Calculated properties

Compound  Space group  Case  Method  Mean atomic volume [Å³/atom]
CrAu4  C2/m  +3% (001) biaxial strain  SevenNet-l3i5 (machine-learned potential)  17.7